Computed values

r2SCAN+U run on Ni₂CaTeO₆ (R3), at 600 K finished: phononic part of the thermal conductivity = 3.7 W/m-K, isotopically pure lattice thermal conductivity = 3.7 W/m-K, lattice contribution to the thermal conductivity with 100 nm grains = 2.8 W/m-K, phonon thermal diffusivity Dph = 1.1 mm²/s, volumetric heat capacity at constant volume = 3.35 MJ/(m³ K), mode-heat-capacity-weighted average anharmonic linewidth as a percentage of frequency = 3.9
r2SCAN run on GaNi₂Se₂S (Cc) finished: vib. free energy (50 K) = 34 meV per atom, vib. free energy (100 K) = 30 meV per atom, vib. free energy (200 K) = 11 meV per atom, vib. free energy (298 K) = -18 meV per atom, vib. free energy (600 K) = -148 meV per atom, vib. free energy (1000 K) = -381 meV per atom
r2SCAN + spin-orbit coupling run on mixed-valence perovskite AuCsBr₃ (remark: The undoped crystal's own electrons and holes change the coefficient by 10 μV/K or more up to 10¹⁹ per cm³ at 600 K and up to 10¹⁹ at 900 K, and the second set's often at heavier doping and lower temperature too. Those values hang on the gap, and on giving electrons and holes the same relaxation time. r2SCAN usually makes a gap too narrow. HSE06 gives these bands a gap of 0.72 eV) finished: intrinsic carrier concentration at 300 K = 1e+16 cm⁻³, intrinsic carrier concentration at 600 K = 1.4e+18 cm⁻³, intrinsic carrier concentration at 900 K = 9.9e+18 cm⁻³
r2SCAN run on ZrSe₂ (P2₁/m) finished: closest Zr–Se contact distance = 2.68 Å
r2SCAN+U run on RhMnTeO₆ (P3̄1c), at 600 K finished: median speed of the phonons responsible for heat conduction along the hardest heat-flow direction = 1.9 km s⁻¹, median lifetime of the phonons responsible for heat conduction along the hardest heat-flow direction = 6.1 ps
r2SCAN run on NiFeP (P6̄2m), Fe 2p core level, reference: LaFePO, in space group 129 finished: binding energy EB (EF = 0) = 707.14 eV, shift in binding energy = 0.34 eV, initial-state contribution to the core-level shift = 0.72 eV, core-hole screening contribution to the binding energy shift = -0.38 eV
r2SCAN+U run on BiCoO₅As (P1̄), at 600 K finished: κL along a = 1.9 W/m-K, κph ∥ b = 1.6 W/m-K, κph ∥ c = 2.0 W/m-K
r2SCAN+U run on MnCaSbO₆ (P3̄1c), at 300 K finished: median speed of the phonons responsible for heat conduction along the hardest heat-flow direction = 1.9 km s⁻¹, median lifetime of the phonons responsible for heat conduction along the hardest heat-flow direction = 11 ps
r2SCAN+rVV10 run on InZnAsTe (R3m) finished: root-mean-square displacement of Zn along one axis at 0 K = 0.050 Å, root-mean-square displacement of In along one axis at 0 K = 0.042 Å, root-mean-square displacement of As along one axis at 0 K = 0.043 Å, root-mean-square displacement of Te along one axis at 0 K = 0.039 Å
HSE06 + spin-orbit coupling run on C₁₀H₁₆Li₄N₂O₁₀ (P1̄), holes (remark: The holes are so heavy that they may hop rather than move in bands, which the calculation assumes) finished: S at carrier concentration 1e+18 cm⁻³ and T = 900 K = 804 uV/K, S at carrier concentration 1e+19 cm⁻³ and T = 900 K = 606 uV/K, S at carrier concentration 1e+20 cm⁻³ and T = 900 K = 407 uV/K, S at carrier concentration 1e+21 cm⁻³ and T = 900 K = 206 uV/K
HSE06 + spin-orbit coupling run on Ti₂La₂O₇ (C2/m), holes finished: (PF/τ)_max (300 K) = 16 ×10¹⁰ W/(m K² s), (PF/τ)_max (600 K) = 25 ×10¹⁰ W/(m K² s), (PF/τ)_max (900 K) = 28 ×10¹⁰ W/(m K² s)
r2SCAN run on Zr₃MgN (Pm3̄m) finished: Eliashberg coupling constant λ = 0.38, relative contribution of the three lowest phonon branches to λ = 36 %, critical temperature for superconductivity = 0.22 K, Tc (anisotropic) = 0.26 K, McMillan superconducting critical temperature = 0.25 K, Tc (Allen-Dynes) = 0.26 K
r2SCAN run on V2P (Pnma) finished: superconducting pairing gap = 0.53 meV, relative variation of the superconducting energy gap Δ = 35 %, London length λL = 67 nm, coherence length = 80 nm, electronic specific heat coefficient γ including electron-phonon enhancement = 7.1 mJ/(K² mol of formula units), total DOS at the Fermi level (both spins) = 0.64 per eV per atom
r2SCAN run on Rh₃W (P6₃/mmc) finished: percentage change in lattice constant a for a volume change of 1% = 0.36, relative change in cell parameter c (%) for a relative volume change of 1% = 0.27
HSE06 + spin-orbit coupling run on Sn₂Bi₂Te₅ (P3̄m1) finished: intrinsic a-axis thermopower at 300 K = 105 uV/K, intrinsic a-axis thermopower at 600 K = 74 uV/K, intrinsic a-axis thermopower at 900 K = 58 uV/K, intrinsic Seebeck coefficient along the c axis at 300 K = 256 uV/K, intrinsic Seebeck coefficient along the c axis at 600 K = 285 uV/K, intrinsic Seebeck coefficient along the c axis at 900 K = 259 uV/K
r2SCAN run on Au₃Ho₃Sb₄ (I4̄3d), at 300 K finished: frequency at which the normalised accumulated lattice thermal conductivity reaches 50% = 25 1/cm, frequency at which the normalised accumulated lattice thermal conductivity reaches 90% = 69 1/cm